Simulation summary

When a random mixed crystal of GaxP1−xN (x = 0.633) in P63mc is calculated with HSE06 (remark: The cell didn't keep the structure that is given, since its atoms moved up to 2.7 Å from their sites, so its values are those of a distorted form; Its mixing energy is beyond any such alloy's, so the calculation probably failed), the computed band gap with spin-orbit coupling is 1.32 eV.

When a random alloy of As2Te2.667Se0.333 in C2/m is calculated with HSE06, the computed band gap with spin-orbit coupling is 0.74 eV, the computed least direct gap is 0.90 eV and the computed gap bowing is 0.19 eV.